Calculated properties

Compound & Symmetry & System & Theory & Remark & Result \\
\hline
SrSiF$_{6}$ & R$\bar{3}$ & - & r²SCAN & - & V/N 13.7 Å^3/atom \\
KInCl$_{3}$ & R3 & +0.5% (0001) biaxial strain & PET-OMAD-S (machine-learned potential) & - & V/N 30.8 Å^3/atom \\
B$_{4}$AsP$_{3}$ & P$\bar{4}$3m & - & HSE & - & theoretical band-gap energy 1.92 eV \\
HfTa$_{2}$Ru$_{3}$ & P4/mmm & in the unit cell of HfZr$_{2}$Ru$_{3}$ & DFT-LDA & - & theoretical band-gap energy 0.00 eV \\
MgY4Se7 & Cm & - & GGA-PBEsol & - & transverse sound velocity v$_{t}$ of the polycrystalline aggregate 2.498 km/s; Debye temperature (elastic) 286.3 K \\
RbZnAs & P$\bar{6}$m2 & - & GGA-PBEsol & - & formation energy from the elements -0.42 eV/atom \\
Rb2ThCl4IBr & Cm & on the lattice of Cs2ThCl4IBr & HSE & without LO-TO splitting & top zone-centre optical mode 285 cm-1 \\
Ca2MgNSb & P4/mmm & - & r²SCAN & - & a-axis length 4.897 Å; cell parameter along the c axis 4.311 Å; density 3.860 g cm⁻³; average nearest-neighbor distance ⟨d$_{NN}$⟩ 2.494 Å \\
Sb$_{2}$Te$_{2}$Se & Immm & - & r2SCAN+SOC & - & formation energy from the elements -0.10 eV/atom \\
filled beta-cristobalite-type CsTaN$_{2}$ & Fd$\bar{3}$m & - & PET-OMat-S (machine-learned potential) & - & bulk modulus B$_{0}$ 102 GPa \\
Ni$_{2}$Cu$_{3}$ & R$\bar{3}$m & - & MACE-MPA-0 (machine-learned potential) & - & lowest zone-center optical phonon frequency (negative if imaginary) 71.20 cm-1 \\
Ir$_{4}$Cu$_{3}$ & R3 & - & DFT-LDA & doubtful: it includes the strain energy of another functional's geometry & formation energy from the elements 0.15 eV/atom \\
Au4ZrS4 & I-42m & - & HSE12s & - & theoretical E$_{g}$ (direct) 0.984 eV; hole conductivity effective mass (directional harmonic mean) 1.190 m_e \\
GaAlSb$_{2}$ & R3m & +1.2% (0001) biaxial strain & MS0 & - & strain energy E$_{s}$ 3.304 meV atom⁻¹; average in-plane stress (tensile positive) 1.411 GPa \\
RuNO2F6 & Cmmm & at 1.5 GPa & PBEsol+DMFT & - & theoretical band-gap energy 1.93 eV \\
HgZn$_{4}$Te$_{5}$ & I$\bar{4}$m2 & sheared by +1.2% between the [100] and [001] axes & HSE & - & lowest zone-center optical phonon frequency (negative if imaginary) 27.81 cm-1 \\
TiRh$_{2}$Al$_{3}$ & P4/mmm & +0.75% (001) biaxial strain & MS-PBEl & - & DOS near E$_{F}$ (about ±0.2 eV) 0.392 states/eV per atom; strain energy E$_{s}$ 0.939 meV atom⁻¹; average in-plane stress (tensile positive) 1.748 GPa \\
Ti3Mg2 & R-3m & -2.4% biaxial strain in the (0001) plane & r²SCAN & without LO-TO splitting & top zone-centre optical mode 320 cm-1 \\
Li$_{2}$SnO$_{3}$ & Cmmm & - & HSE & - & theoretical band-gap energy 4.15 eV \\
Hf2Ta2CN & Cmmm & - & r²SCAN & - & V/N 14.7 Å^3/atom \\
Zn$_{2}$SnO$_{4}$ & Imma & - & GGA-PBEsol & - & formation energy from the elements -1.44 eV/atom \\
Si$_{9}$Ge$_{3}$N$_{16}$ & P1 & - & HSE & - & theoretical band-gap energy 5.55 eV \\
ScInSe2 & Amm2 & - & HSE & - & V/N 22.8 Å^3/atom \\
AuGaSe$_{2}$ & P4$_{2}$/m & -1% (110) biaxial strain & HSE & - & theoretical E$_{g}$ (direct) 3.767 eV \\